Calculated properties

* Sr3Hf3Al16 (C2/m), (001)-plane biaxial strain: -2%: GGA-PBE volume 20 Å³/atom
* Cd2ZnF6 (Immm), under 3 GPa: LDA average electron effective mass 0.37 m_0
* ScSb5O12 (R-3m): GGA-PBEsol theoretical direct band gap 3.082 eV
* TiSn2Si3O12 (P2), (100)-plane biaxial strain: +2%: PBE0+D3(BJ) theoretical direct band gap 6.080 eV
* Zn2SbBr (R3m): PBE+D3(BJ) D(E) averaged from about 0.2 eV below to about 0.2 eV above EF 0.138 states/eV per atom
* L12 Pd3Au (Pm-3m), (110)-plane biaxial strain: -1%: EAM (force field) lowest ω_opt(Γ) (< 0 if imaginary) 110.2 cm-1
* ordered PtGe0.25Si0.75 (Pm), +0.8% uniaxial deformation along [010]: GGA-PBE longest center-to-vertex distance in the Pt coordination polyhedron 3.036 Å, ⟨ε⊥⟩ -0.300 %
* TiNbRu2 (P4/mmm), -2.25% uniaxial deformation along [110]: PET-OMat-S (machine-learned potential) (remark: without LO-TO splitting) highest optical phonon frequency at Γ 292 cm-1